crystal, case, theory, remark, "ratio of forward rate constants for H and D, kf(H)/kf(D), at 125 °C", "ratio of forward rate constants for H and D, kf(H)/kf(D), at 400 °C", reverse H/D kinetic isotope effect at 125 °C, reverse H/D kinetic isotope effect at 400 °C
a Si dangling bond (backed by two Si and one Ge) near the interface of SiO2 on Si0.5Ge0.5(001) strained to Si, "0.8 Å into the Si0.5Ge0.5 from interface 2, total charge 0, reaction: Si• + HCl → Si-Cl + H", r2SCAN + harmonic transition-state theory, "one path at one site in one model; a route with other bond changes is lower; the released atom ends up bonded, not free; more than one step, with one saddle converged; only H's modes are counted; no tunnelling; not checked against measurements", 3.4, 2.2, 2.8, 1.9
Si dangling bond bonded to two O atoms and one Si atom near the interface between SiO₂ and Si(110), "1.4 Å into the amorphous SiO2 from interface 1, total charge -1, reaction: Si-H → bare Si + H in a nearby bond", r2SCAN + harmonic transition-state theory, "one path at one site in one model; the bonds that change differ from those named; more than one step, with one saddle converged; a carrier stays in the bands, so the reacting atoms have another charge; only H's modes are counted, with one too many at the saddle; no tunnelling; the same calculation in HSE06 missed its lab check", 1.8, 1.3, 1.5, 1.2
Si dangling bond back-bonded to two Si and one O near the HfSiO₄/Si(001) interface, "0.6 Å into the Si from interface 2, the lower (001) face of Si against HfSiO4, total charge 0, reaction: Si-F + H2O → Si-OH + HF", r2SCAN + harmonic transition-state theory, "one path at one site in one model; only H's modes are counted, with one too many at the saddle; no tunnelling; not checked against measurements", 2.3, 1.6, 1.5, 1.2
O vacancy near the SiO₂ interface on the polar faces of 4H-SiC (model 3), "0.6 Å into the amorphous SiO2 from interface 2, the C face, (000-1), of 4H-SiC against SiO2, total charge 0, reaction: Si-C + H2O → Si-OH + H-C", r2SCAN + harmonic transition-state theory, "one path at one site in one model; the bonds that change differ from those named; may include a change elsewhere in the stack; only H's modes are counted, with one too many at the saddle; no tunnelling; not checked against measurements", 2.0, 1.4, 1.5, 1.3